First-principles data

According to ωB97M-V without VV10//ωB97X-D3(BJ), gaseous TiF4(NH3) (name: amminetetrafluorotitanium) (remark: not checked against measurements) has an α_iso (static, electronic) of 6.89 Å³.
At the ωB97M-V without VV10//ωB97X-D3(BJ) level, gaseous Sn(vinyl)3 (name: trivinyltin) (remark: not checked against measurements) shows an α_iso (static, electronic) of 18.0 Å³.
At the ωB97M-V without VV10//ωB97X-D3(BJ) level, gaseous ClO3F (name: fluorotrioxochlorine) (remark: not checked against measurements) shows an α_iso (static, electronic) of 4.58 Å³.
At the ωB97M-V without VV10//ωB97X-D3(BJ) level, gaseous TeH(SMe) (name: hydrido(methanethiolato)tellurium) (remark: not checked against measurements) shows an α_iso (static, electronic) of 11.5 Å³.
According to ωB97M-V without VV10//ωB97X-D3(BJ), gaseous TiCl3(OiPr) (name: trichloro(isopropoxo)titanium) (remark: not checked against measurements) has an α_iso (static, electronic) of 18.2 Å³.
According to ωB97M-V without VV10//ωB97X-D3(BJ), gaseous TiCl4(NCMe) (name: (acetonitrile)tetrachlorotitanium) (remark: not checked against measurements) has an α_iso (static, electronic) of 19.0 Å³.
At the ωB97M-V without VV10//ωB97X-D3(BJ) level, gaseous RuO3F (name: fluorotrioxoruthenium) (remark: not checked against measurements) shows an α_iso (static, electronic) of 7.03 Å³.
At the ωB97M-V without VV10//ωB97X-D3(BJ) level, gaseous AlCl2(dmp) (name: dichloro(3-dimethylaminopropyl)aluminium) (remark: not checked against measurements) shows an α_iso (static, electronic) of 17.4 Å³.
At the ωB97M-V without VV10//ωB97X-D3(BJ) level, gaseous GeBr2 (name: dibromogermylene) (remark: not checked against measurements) shows an α_iso (static, electronic) of 11.5 Å³.
At the ωB97M-V without VV10//ωB97X-D3(BJ) level, gaseous BMe(NH2)2 (name: diamino(methyl)borane) (remark: not checked against measurements) shows an α_iso (static, electronic) of 6.97 Å³.
According to ωB97M-V without VV10//ωB97X-D3(BJ), gaseous LaOCl (name: chlorooxolanthanum) (remark: not checked against measurements) has an α_iso (static, electronic) of 8.36 Å³.
According to ωB97M-V without VV10//ωB97X-D3(BJ), gaseous SiO (name: silicon monoxide) (remark: not checked against measurements) has an α_iso (static, electronic) of 4.35 Å³.
At the ωB97M-V without VV10//ωB97X-D3(BJ) level, gaseous MoO2(NMe2) (name: (dimethylamido)dioxomolybdenum) (remark: not checked against measurements) shows an α_iso (static, electronic) of 12.2 Å³.
At the ωB97M-V without VV10//ωB97X-D3(BJ) level, gaseous HfEt(NMe2)3 (name: tris(dimethylamido)(ethyl)hafnium) (remark: not checked against measurements) shows an α_iso (static, electronic) of 25.8 Å³.
According to ωB97M-V without VV10//ωB97X-D3(BJ), gaseous InMeEt (name: ethyl(methyl)indium) (remark: not checked against measurements) has an α_iso (static, electronic) of 13.5 Å³.
At the ωB97M-V without VV10//ωB97X-D3(BJ) level, gaseous BCl2(OtBu) (name: (tert-butoxy)dichloroborane) (remark: not checked against measurements) shows an α_iso (static, electronic) of 14.2 Å³.
At the ωB97M-V without VV10//ωB97X-D3(BJ) level, gaseous BiS (name: bismuth monosulfide) (remark: not checked against measurements) shows an α_iso (static, electronic) of 10.3 Å³.
At the ωB97M-V without VV10//ωB97X-D3(BJ) level, gaseous NbF3 (name: niobium trifluoride) (remark: not checked against measurements; a ground state's spin is unsure) shows an α_iso (static, electronic) of 5.96 Å³.
At the ωB97M-V without VV10//ωB97X-D3(BJ) level, gaseous PbH2 (name: lead dihydride) (remark: not checked against measurements) shows an α_iso (static, electronic) of 7.44 Å³.
According to ωB97M-V without VV10//ωB97X-D3(BJ), gaseous IrCp(CO)(NCMe) (name: (acetonitrile)(carbonyl)(cyclopentadienyl)iridium) (remark: not checked against measurements) has an α_iso (static, electronic) of 21.4 Å³.
According to ωB97M-V without VV10//ωB97X-D3(BJ), gaseous InCl2(AsH3) (name: (arsine)dichloroindium) (remark: not checked against measurements) has an α_iso (static, electronic) of 16.0 Å³.
According to ωB97M-V without VV10//ωB97X-D3(BJ), gaseous LaCl3 (name: lanthanum trichloride) (remark: not checked against measurements) has an α_iso (static, electronic) of 12.9 Å³.
At the ωB97M-V without VV10//ωB97X-D3(BJ) level, gaseous Ge(OH) (name: hydroxogermanium) (remark: not checked against measurements) shows an α_iso (static, electronic) of 6.41 Å³.
According to ωB97M-V without VV10//ωB97X-D3(BJ), gaseous BCl3(NCMe) (name: (acetonitrile)trichloroboron) (remark: not checked against measurements) has an α_iso (static, electronic) of 13.3 Å³.
At the ωB97M-V without VV10//ωB97X-D3(BJ) level, gaseous Hf(SiH3)Cl3 (name: trichloro(silyl)hafnium) (remark: not checked against measurements) shows an α_iso (static, electronic) of 17.1 Å³.
At the ωB97M-V without VV10//ωB97X-D3(BJ) level, gaseous RuF3Cl (name: chlorotrifluororuthenium) (remark: not checked against measurements; a ground state's spin is unsure) shows an α_iso (static, electronic) of 8.50 Å³.
According to ωB97M-V without VV10//ωB97X-D3(BJ), gaseous PdOBr (name: bromooxopalladium) (remark: not checked against measurements) has an α_iso (static, electronic) of 9.86 Å³.
According to ωB97M-V without VV10//ωB97X-D3(BJ), gaseous MgCl(SMe) (name: chloro(methanethiolato)magnesium) (remark: not checked against measurements) has an α_iso (static, electronic) of 10.9 Å³.
At the ωB97M-V without VV10//ωB97X-D3(BJ) level, gaseous RuBr (name: ruthenium monobromide) (remark: not checked against measurements) shows an α_iso (static, electronic) of 9.33 Å³.
At the ωB97M-V without VV10//ωB97X-D3(BJ) level, gaseous TeCl(NEtMe) (name: chloro(ethylmethylamido)tellurium) (remark: not checked against measurements) shows an α_iso (static, electronic) of 15.1 Å³.
At the ωB97M-V without VV10//ωB97X-D3(BJ) level, gaseous GaBr3(py) (name: tribromo(pyridine)gallium) (remark: not checked against measurements) shows an α_iso (static, electronic) of 23.3 Å³.
At the ωB97M-V without VV10//ωB97X-D3(BJ) level, gaseous Ti(NH2)(NMe2)2 (name: amidobis(dimethylamido)titanium) (remark: not checked against measurements) shows an α_iso (static, electronic) of 18.3 Å³.